Simulation summary

Ag3HfNaTe4 [#215] was studied in hybrid DFT (HSE06), where its electron band mass equals 1.07 m₀.
Within MVS, O8Sr2Zr3 [#12] is found to have a calculated bandgap energy of 4.65 eV.
Sc2Bi2Sb2Se9 [Cm] was studied in PET-OMAD-S+D3(BJ) (machine-learned potential) (remark: without LO-TO splitting), where its highest-frequency Γ mode without LO–TO splitting equals 258 1/cm.
Within DFT (r2SCAN), PdY3Zn2 [#123] is found to have a mean atomic volume of 22.2 Å3/atom.
Within DFT (r2SCAN), MnPdNi [C2/m] (at 7.5 GPa) is found to have a magnetic moment per atom of 1.62 μ_B/atom.
CaZnIn [C2/m] was studied in PET-OMAD-S (machine-learned potential), where its mean atomic volume equals 23.0 Å3/atom.
Within r2SCAN+D3(BJ)-ATM, N-Nb2O5 [C2/m] is found to have an electron band mass of 0.69 m₀. In the lab, Nb2O5 (α) shows an electron mass of 4 m_e (oxygen-deficient, n-type, Seebeck effect).
Fe2GeMn2Sc4Si3 [#6] was studied in hybrid DFT (HSE06), where its mean density of states in a window of roughly ±0.4 eV centred on E_F equals 0.325 states/eV per atom, its spin polarisation near the Fermi level equals -38.57 % and its highest spin magnetic moment among all atomic sites equals 3.944 Bohr magnetons.
Within TM, Sc5Tl3 [#123] is found to have a mean density of states in a window of roughly ±0.2 eV centred on E_F of 1.183 states/eV per atom.
Mo2Ru3 [P3m1] (+0.75% uniaxial strain along [0001]) was studied in DFT (r2SCAN), where its mean atomic volume equals 14.5 Å3/atom.
Within PET-OMat-S (machine-learned potential), Au2BaPb2 [#11] is found to have a mean atomic volume of 29.5 Å3/atom.
BeMnS2 [#122] was studied in SevenNet-0 (machine-learned potential), where its mean atomic volume equals 17.6 Å3/atom.
Within hybrid DFT (HSE06), Chevrel-phase NpMo6Se8 [R-3] (+1% biaxial strain in the (0001) plane) is found to have a magnetic moment per atom of 0.20 μ_B/atom.
GdKSe2 [#166] (on the lattice of GdTlSe2) was studied in WC, where its highest spin magnetic moment among all atomic sites equals 6.931 Bohr magnetons.
VAu2 [Cmcm] (+3.6% biaxial strain in the (010) plane, other dimensions held) was studied in DFT (PBEsol), where its average nearest-neighbor distance equals 2.775 Å, its shortest bond length from Au to its first coordination sphere equals 2.775 Å and its longest Au bond length in the first coordination shell equals 2.948 Å.
MnAs [Pnma] (on the lattice of MnP) was studied in DFT (PBEsol), where its average nearest-neighbor distance equals 2.239 Å and its ⟨d⟩ from the As site to its 8 NNs equals 2.380 Å.
ordered Sn0.5Ge0.5O2 [#65] (-2.4% biaxial strain in the (100) plane) was studied in GW (G₀W₀@HSE06), where its calculated lowest direct band-gap energy E_dir equals 4.287 eV.
Within hybrid DFT (HSE06), Au2CuSn3 [#167] is found to have a mean density of states in a window of roughly ±0.4 eV centred on E_F of 0.298 states/eV per atom.
HfNiSi3 [#10] (-0.8% biaxial strain in the (100) plane) was studied in PBEsol+DMFT, where its calculated bandgap energy equals 0.00 eV.
As5Ir5Ta4 [#82] was studied in MACE-MPA-0+D3(BJ) (machine-learned potential), where its formation enthalpy equals -0.19 eV per atom.
Within PET-MAD-S 1.6 (machine-learned potential), Cs3F6Rh [#148] is found to have a bulk modulus B_0 of 35 GPa.
Within DFT (PBEsol), Au2PdSn4 [R-3m] is found to have a bulk modulus B_0 of 89 GPa.
Within DFT (LDA), Pb2Se3 [R-3c] (+1% biaxial strain in the (0001) plane) is found to have a mean density of states in a window of roughly ±0.2 eV centred on E_F of 0.872 states/eV per atom.
Within r2SCAN+D3(BJ), BiS [#164] (+3.6% shear strain between [1-100] and [0001]) (remark: doubtful) is found to have a mean density of states in a window of roughly ±0.4 eV centred on E_F of 0.135 states/eV per atom.
Within rVV10, C4H2N10O7 [#7] (at 1.5 GPa) is found to have a m_h* (harmonic average over directions) of 2.874 m₀.
Within hybrid DFT (HSE06), Cd2HgPb2Se5 [#8] is found to have a calculated bandgap energy of 1.57 eV.
Within DFT (PBEsol), Ba6N6ORe2 [#148] (-1.6% biaxial strain in the (0001) plane) is found to have an out-of-plane strain normal to (0001) of 1.319 %.
AgAlLaY [#99] was studied in PET-OMat-S (machine-learned potential), where its lowest zone-center optical phonon frequency (negative if imaginary) equals 73.82 1/cm.
Within PBEsol+D3, C9H7N3OSe [#2] is found to have a calculated bandgap energy of 2.06 eV.
Within r2SCAN+rVV10, delafossite CuInO2 (+1.12% shear strain between [0001] and [11-20]) is found to have an electron band mass of 0.51 m₀.
CoCu2Ni3 [#164] was studied in DFT (r2SCAN), where its unit cell dimension a equals 4.955 Å, its c equals 6.144 Å, its crystallographic density D_x equals 9.204 g cm⁻³ and its average nearest-neighbor distance equals 2.447 Å.
ordered In0.6Ga0.4Sb [#12] was studied in DFT (PBEsol), where its mean density of states in a window of roughly ±0.2 eV centred on E_F equals 0.573 states/eV per atom.